HfSiO4 (I41/amd), vacancy of O next to a vacancy of O, charge +2 by r²SCAN (remark: such values missed their lab check, which had only other elements; the frozen core may make Hf's shifts 10 to 20% too large) -> initial-state Hf 4f binding-energy shift from the perfect crystal (one atom 2.1 Å from the defect's centre) 0.82 eV, initial-state Hf 4f binding-energy shift from the perfect crystal (mean over 2 atoms 3.5 Å from the defect's centre) 0.83 eV